DFT results

Compound; Symmetry; Theory; Remark; Electron effective mass m* [m_e]
CdGaAlSSe3; P1; TM; doubtful: the cell isn't fully relaxed; 0.21
MgBa₂S₂Br₂; I4/mmm, No. 139; r²SCAN; -; 0.76
InGaS2Te; Cc; HSE; -; 0.25
CsMg₄SbBi₂; P4/mmm, No. 123; r²SCAN; doubtful; 0.30
B₇P₂Bi₃Sb₂; R3m, No. 160; HSE; doubtful; 0.37
MgCdZn2Te3S; Cm; LDA; -; 0.10
PbSn₂SiO₈; Cmm2, No. 35; GGA-PBEsol; -; 0.16
Be2Sn2P3Sb; C2; TASK; -; 0.32
BaSrCa2O2Se2; P3m1; LDA; -; 0.32
AlInZnTe₄; I4̄, No. 82; r²SCAN; doubtful; 0.18
IrLiAs₂O₆; R3, No. 146; r2SCAN+rVV10; -; 0.91
AuAgBa₂O₄; C2/m, No. 12; r2SCAN-L; -; 0.70
Zn₃BeS₂Se₂; Amm2, No. 38; HSE; -; 0.21
Li2HfI6; P-31m; LDA; -; 1.65
Rb4CdP2; R-3m; r²SCAN; -; 0.28
RaMg2SeS2; Immm; TASK; -; 0.43
BaTeF₆; C2/m, No. 12; rev-vdW-DF2; doubtful; 1.27
VTlBa₂O₆; I4/m, No. 87; r²SCAN; doubtful; 0.32
ZnAu₂SiTe₄; I4̄2m, No. 121; HSE; doubtful: the gap is so narrow that the bands may be inverted; 0.04
BiYNa₂O₄; P2/m, No. 10; WC; -; 0.45
AlGaMgSeS₂Te; P1, No. 1; r²SCAN; -; 0.29
sodium hexachlorozirconate(IV); R3̄, No. 148; r²SCAN; doubtful; 3.43
ordered Cs₀.₅Rb₀.₅S; Imm2, No. 44; rMS-RPBEl; -; 0.77
Mg₃CdSe₂STe; Cm, No. 8; r²SCAN; -; 0.22